PET-MAD-S 1.6 (machine-learned potential) predicts that cubic Zr3InN4 (zirconium indium nitride) (space group Pm-3m) has a shear modulus (VRH average) of 115.8 GPa, an E_Hill of 293.3 GPa, a highest Γ-point phonon frequency of the simulation cell of 472.6 cm^-1, a mixing enthalpy with respect to Fm-3m InN and Fm-3m ZrN of 88.84 meV atom⁻¹, a ν_VRH of 0.267 and a speed of sound (longitudinal, polycrystalline) of 6.975 km/s.
PET-OMAD-S (machine-learned potential) gives cubic Na3SI (space group Pm-3m) a shear modulus (VRH average) of 11.77 GPa, an E_Hill of 29.62 GPa, an elastic stiffness c11 of 47.86 GPa, an elastic stiffness c12 of 6.68 GPa and an elastic stiffness c44 of 7.95 GPa.
SevenNet-0 (machine-learned potential) predicts that GeSi4C (space group Imm2) (remark: doubtful: it relaxed to a cell whose proportions differ from the given one's by over 8%) has a shear modulus (VRH average) of 34.78 GPa and an E_Hill of 93.51 GPa.
PET-OMAD-S (machine-learned potential) gives monoclinic Zn8S4Se3Te (space group Pm) a shear modulus (VRH average) of 29.40 GPa, an E_Hill of 76.78 GPa and a highest Γ-point phonon frequency of the simulation cell of 325.4 cm^-1.
DFT-PBE gives Y2Sc3In3N8 (space group Pmm2) a shear modulus (VRH average) of 104.1 GPa, an E_Hill of 259.4 GPa, a ν_VRH of 0.245, a speed of sound (longitudinal, polycrystalline) of 7.065 km/s, a transverse sound velocity v_t of the polycrystalline aggregate of 4.104 km/s and an elastic-constant Debye temperature T_D of 577.9 K.
SevenNet-0 (machine-learned potential) predicts that monoclinic MgZnGe2O6 (space group Cm) has a shear modulus (VRH average) of 40.36 GPa, an E_Hill of 107.2 GPa, a highest Γ-point phonon frequency of the simulation cell of 754.1 cm^-1, a ν_VRH of 0.328, a speed of sound (longitudinal, polycrystalline) of 5.703 km/s and a transverse sound velocity v_t of the polycrystalline aggregate of 2.885 km/s.
PET-OMat-S (machine-learned potential) predicts that zinc-blende Si0.5Ge0.5 has a shear modulus (VRH average) of 53.19 GPa, an E_Hill of 128.2 GPa, a ΔE_mix vs. Fd-3m Si and Fd-3m Ge of 25.55 meV atom⁻¹, a ν_VRH of 0.205, a speed of sound (longitudinal, polycrystalline) of 6.134 km/s and a transverse sound velocity v_t of the polycrystalline aggregate of 3.737 km/s.
PET-MAD-S 1.6 (machine-learned potential) gives trigonal Cs3Bi2AsF18 (space group P-3) a shear modulus (VRH average) of 6.58 GPa, an E_Hill of 17.02 GPa, a highest Γ-point phonon frequency of the simulation cell of 676.8 cm^-1, a mixing enthalpy with respect to R-3 CsAsF6 and R-3 CsBiF6 of 3.500 meV atom⁻¹, a ν_VRH of 0.294 and a speed of sound (longitudinal, polycrystalline) of 2.206 km/s.
SevenNet-l3i5+D3(BJ) (machine-learned potential) predicts that Zn2HfSnO6 (space group Cm) has a shear modulus (VRH average) of 44.91 GPa, an E_Hill of 119.8 GPa, a highest Γ-point phonon frequency of the simulation cell of 689.4 cm^-1, a mixing enthalpy with respect to C2/m ZnSnO3 and C2/m ZnHfO3 of 3.356 meV atom⁻¹, a ν_VRH of 0.334 and a speed of sound (longitudinal, polycrystalline) of 5.076 km/s.
DFT-PBE predicts that monoclinic ordered Ta0.4Nb0.6N (space group C2) has a shear modulus (VRH average) of 224.8 GPa, an E_Hill of 547.5 GPa, a ν_VRH of 0.218, a speed of sound (longitudinal, polycrystalline) of 7.599 km/s, a transverse sound velocity v_t of the polycrystalline aggregate of 4.564 km/s and an elastic-constant Debye temperature T_D of 677.2 K.
DFT-PBEsol gives In2Al2As3Sb (space group Pm) (remark: doubtful) a shear modulus (VRH average) of 28.02 GPa, an E_Hill of 72.35 GPa, a ν_VRH of 0.291, an empirically estimated Vickers hardness of 4.232 GPa, a speed of sound (longitudinal, polycrystalline) of 4.408 km/s and a transverse sound velocity v_t of the polycrystalline aggregate of 2.394 km/s.
PET-MAD-S 1.6 (machine-learned potential) predicts that Al4PBi2Sb (space group I-42m) has a shear modulus (VRH average) of 30.30 GPa, an E_Hill of 76.46 GPa, an elastic stiffness c11 of 80.09 GPa, an elastic stiffness c12 of 39.49 GPa, an elastic stiffness c13 of 40.07 GPa and an elastic stiffness c33 of 82.04 GPa.
PET-OMat-S (machine-learned potential) predicts that NaIn3 (space group Fm-3m) has a shear modulus (VRH average) of 4.21 GPa, an E_Hill of 12.13 GPa and a ν_VRH of 0.439.
MACE-MPA-0 (machine-learned potential) gives rhombohedral Al3BiO6 (aluminum bismuth oxide) (space group R3) a shear modulus (VRH average) of 83.54 GPa, an E_Hill of 215.5 GPa, an elastic stiffness c11 of 320.0 GPa, an elastic stiffness c12 of 132.9 GPa, an elastic stiffness c13 of 84.98 GPa and an elastic stiffness c33 of 298.8 GPa.
SevenNet-0 (machine-learned potential) predicts that triclinic Y4TiNi3O12 (yttrium titanium nickel oxide) (space group P-1) has a shear modulus (VRH average) of 54.50 GPa, an E_Hill of 144.1 GPa, a highest Γ-point phonon frequency of the simulation cell of 622.8 cm^-1, a mixing enthalpy with respect to Pnma YTiO3 and Pnma YNiO3 of -124.7 meV atom⁻¹, a ν_VRH of 0.322 and a speed of sound (longitudinal, polycrystalline) of 6.036 km/s.
PET-OMat-S+D3(BJ) (machine-learned potential) predicts that Ga2Al4AsPSb4 (space group P3m1) has a shear modulus (VRH average) of 31.37 GPa, an E_Hill of 79.83 GPa, an elastic stiffness c11 of 106.1 GPa, an elastic stiffness c12 of 38.31 GPa, an elastic stiffness c13 of 30.11 GPa and an elastic stiffness c33 of 117.0 GPa.
DFT-PBE gives cubic MgZnRh4O8 (magnesium zinc rhodium oxide) (space group F-43m) a shear modulus (VRH average) of 55.95 GPa, an E_Hill of 151.5 GPa, a highest Γ-point phonon frequency of the simulation cell of 583.8 cm^-1, a mixing enthalpy with respect to Fd-3m ZnRh2O4 and Fd-3m MgRh2O4 of -1.674 meV atom⁻¹, a ν_VRH of 0.354 and a speed of sound (longitudinal, polycrystalline) of 6.153 km/s.
PET-MAD-S 1.6 (machine-learned potential) predicts that monoclinic Cu2AlInW4O16 (space group C2) has a shear modulus (VRH average) of 51.68 GPa, an E_Hill of 136.8 GPa, a highest Γ-point phonon frequency of the simulation cell of 856.2 cm^-1, a mixing enthalpy with respect to C2/c CuInW2O8 and C2/c CuAlW2O8 of 11.95 meV atom⁻¹, a ν_VRH of 0.324 and a speed of sound (longitudinal, polycrystalline) of 5.021 km/s.
DFT-r2SCAN predicts that tetragonal SnPbGe2Se4 (space group P4/mmm) has a shear modulus (VRH average) of 36.53 GPa, an E_Hill of 89.85 GPa, a highest Γ-point phonon frequency of the simulation cell of 135.5 cm^-1, a ν_VRH of 0.230, a speed of sound (longitudinal, polycrystalline) of 4.040 km/s and a transverse sound velocity v_t of the polycrystalline aggregate of 2.393 km/s.
EAM (force field) predicts that monoclinic Cu-Al compound Cu5Al (space group P2/m) has a shear modulus (VRH average) of 52.79 GPa and an E_Hill of 141.3 GPa.
DFT-PBEsol predicts that orthorhombic MgZnSn4O10 (magnesium zinc tin oxide) (space group Amm2) has a shear modulus (VRH average) of 56.74 GPa, an E_Hill of 150.7 GPa and a ν_VRH of 0.328.
MACE-MPA-0 (machine-learned potential) predicts that Ga3PAsSb (space group P3m1) has a shear modulus (VRH average) of 30.26 GPa, an E_Hill of 77.48 GPa, an elastic stiffness c11 of 102.6 GPa, an elastic stiffness c12 of 38.19 GPa, an elastic stiffness c13 of 32.27 GPa and an elastic stiffness c33 of 119.1 GPa.
MACE-MPA-0 (machine-learned potential) gives CaZrSi2 (space group Amm2) a shear modulus (VRH average) of 57.56 GPa, an E_Hill of 139.7 GPa, a ν_VRH of 0.213, a speed of sound (longitudinal, polycrystalline) of 6.353 km/s, a transverse sound velocity v_t of the polycrystalline aggregate of 3.836 km/s and an elastic-constant Debye temperature T_D of 465.9 K.
PET-MAD-S 1.6 (machine-learned potential) gives monoclinic PbSi3C2Ge2 (space group Pm) (remark: doubtful: it relaxed to a cell whose proportions differ from the given one's by over 8%) a shear modulus (VRH average) of 34.86 GPa, an E_Hill of 92.57 GPa, a highest Γ-point phonon frequency of the simulation cell of 834.2 cm^-1, a ν_VRH of 0.328, a speed of sound (longitudinal, polycrystalline) of 4.926 km/s and a transverse sound velocity v_t of the polycrystalline aggregate of 2.493 km/s.
DFT (LDA) gives monoclinic SnSi5 (tin silicide) (space group C2/m) a shear modulus (VRH average) of 50.99 GPa, an E_Hill of 126.9 GPa, a ν_VRH of 0.245 and an empirically estimated Vickers hardness of 7.699 GPa.
MACE-MPA-0 (machine-learned potential) gives monoclinic PdNiSi2 (palladium nickel silicide) (space group P21/m) a shear modulus (VRH average) of 66.46 GPa, an E_Hill of 174.9 GPa, a ν_VRH of 0.316, a speed of sound (longitudinal, polycrystalline) of 6.002 km/s, a transverse sound velocity v_t of the polycrystalline aggregate of 3.112 km/s and an elastic-constant Debye temperature T_D of 436.8 K.
PET-OMAD-S (machine-learned potential) predicts that TiSnSe4 (space group Imma) has a shear modulus (VRH average) of 19.59 GPa and an E_Hill of 49.75 GPa.
PET-MAD-S 1.6 (machine-learned potential) gives hexagonal Ge3Sn3P5N3 (space group P-6) a shear modulus (VRH average) of 28.84 GPa, an E_Hill of 71.85 GPa, an elastic stiffness c11 of 82.20 GPa, an elastic stiffness c12 of 27.45 GPa, an elastic stiffness c13 of 16.86 GPa and an elastic stiffness c33 of 144.8 GPa.
SevenNet-l3i5 (machine-learned potential) predicts that monoclinic Sn4S5TeSe2 (space group Cm) has a shear modulus (VRH average) of 14.76 GPa, an E_Hill of 38.11 GPa, a highest Γ-point phonon frequency of the simulation cell of 280.1 cm^-1 and a mixing enthalpy with respect to Cm Sn4S5Se3 and Cm Sn4S5Te3 of -1.512 meV atom⁻¹.
PET-OMAD-S (machine-learned potential) gives hexagonal HfZr2Ta3N6 (hafnium zirconium tantalum nitride) (space group P-62m) a shear modulus (VRH average) of 151.4 GPa, an E_Hill of 383.0 GPa, a highest Γ-point phonon frequency of the simulation cell of 659.2 cm^-1 and a mixing enthalpy with respect to P-6m2 ZrTaN2 and P-6m2 HfTaN2 of -0.889 meV atom⁻¹.
DFT (LDA) predicts that monoclinic Tl4InNbS6 (thallium indium niobium sulfide) (space group Cm) has a shear modulus (VRH average) of 15.75 GPa and an E_Hill of 41.47 GPa.
PET-OMat-S+D3(BJ) (machine-learned potential) predicts that hexagonal SnMoS4 (tin molybdenum sulfide) (space group P-6m2) has a shear modulus (VRH average) of 22.64 GPa, an E_Hill of 59.32 GPa, an elastic stiffness c11 of 176.0 GPa, an elastic stiffness c12 of 53.04 GPa, an elastic stiffness c13 of 12.91 GPa and an elastic stiffness c33 of 52.98 GPa.